AuAg2CuIn12 [Pmm2, #25], at p = 0.5 GPa
functional: DFT (r2SCAN)
maximum distance from In to its first-shell neighbors: 3.341 Å
dilatation ΔV/V: -0.941 %

In2O2ClBr [Pmm2, #25]
functional: PBE+D3(BJ)
maximum distance from In to its first-shell neighbors: 2.267 Å

In3P2As [C222, #21], +1.5% axial strain in the [010] direction
functional: DFT-PBE
maximum distance from In to its first-shell neighbors: 2.661 Å
strain averaged over the two transverse directions: -0.499 %

ordered InP0.875As0.125 [Fmm2, #42], +1% equibiaxial strain in (001)
functional: DFT-PBEsol
maximum distance from In to its first-shell neighbors: 2.628 Å
ε⊥ (normal to the (001) plane): -1.125 %

thortveitite-type indium germanate, -1% axial strain in the [010] direction
functional: DFT-PBEsol
maximum distance from In to its first-shell neighbors: 2.219 Å
strain averaged over the two transverse directions: 0.335 %

In4AsPSb2 [Pm], +2% uniaxial strain along [100]
functional: DFT-PBE
maximum distance from In to its first-shell neighbors: 2.881 Å
strain averaged over the two transverse directions: -0.666 %